Simulation summary

According to r2SCAN+rVV10, a Cl atom (bonded to Al of the surface) of reacted GeCl4 (split into Cl3Ge (on Al and O) and Cl (on Al)) on clean α-Al2O3(0001) (surface concentration Γ = 0.73 nm⁻²) (remark: other products may be lower) has a Cl(adsorbate)-Al(surface) bond distance of 2.14 Å and a vertical offset Δz from the highest non-H atom of the pre-adsorption surface of 2.6 Å. According to r2SCAN+rVV10, a Cl atom (in CH3AlCl; bonded to Al, and to Mo of the surface) of reacted AlMe2Cl (split into CH3AlCl (on Mo and O) and CH3 (on Mo)) on Mo(110) slab with a p(2×1) array of O adatoms in threefold-coordinated hollows (½ monolayer) (surface concentration Γ = 0.89 nm⁻²) (remark: other products may be lower) has an interatomic distance between bonded Cl and Al atoms of 2.21 Å, a Cl(adsorbate)-Mo(surface) bond distance of 2.78 Å and a vertical offset Δz from the highest non-H atom of the pre-adsorption surface of 1.5 Å. At the r2SCAN+rVV10 level, a Cl atom (in AlCl2; bonded to Al, and to Ir of the surface) of the adsorbed product of the step AlCl3 → AlCl2* + Cl* on bare Ir(111) (coverage 0.98 per nm²) (remark: the product may have lower forms) shows an interatomic distance between bonded Cl and Al atoms of 2.24 Å, a Cl(adsorbate)-Ir(surface) bond distance of 2.49 Å and a vertical offset Δz from the highest non-H atom of the pre-adsorption surface of 2.6 Å. According to r2SCAN+rVV10, a Cl atom (bonded to Al and Ni of the surface) of reacted SiMe2Cl2 (split into C2H6ClSi (on Al and Ni) and Cl (on Al and Ni)) on bare NiAl(110) (coverage 1.08 per nm²) (remark: other products may be lower) has a Cl(adsorbate)-Al(surface) bond distance of 2.31 Å, a Cl(adsorbate)-Ni(surface) bond distance of 2.38 Å and a vertical offset Δz from the highest non-H atom of the pre-adsorption surface of 1.9 Å. According to r2SCAN+rVV10, a Cl atom (bonded to Al of the surface) of reacted HCl (split into Cl (on Al) and H (on Al)) on pristine Al(111) (surface concentration Γ = 0.91 nm⁻²) (remark: other products may be lower) has a Cl(adsorbate)-Al(surface) bond distance of 2.18 Å and a vertical offset Δz from the highest non-H atom of the pre-adsorption surface of 2.6 Å. According to r2SCAN+rVV10, a Cl atom (in AlClH2N; bonded to Al; accepting 2 H bonds from N) of the adsorbed product of the step N-AlMeCl* + NH3 → N-AlCl(NH2)* + CH4 (earlier: AlMe2Cl monomer binds at N-H and loses Me as CH4) on (10-10) surface of AlN with one NH2 group bound to each outermost aluminum atom and one hydrogen atom to each outermost nitrogen atom (surface concentration Γ = 1.08 nm⁻²) (remark: the product may have lower forms) has an interatomic distance between bonded Cl and Al atoms of 2.19 Å, a minimum H···A hydrogen-bond distance with this atom as acceptor A and N as donor of 2.44 Å and a vertical offset Δz from the highest non-H atom of the pre-adsorption surface of 1.3 Å.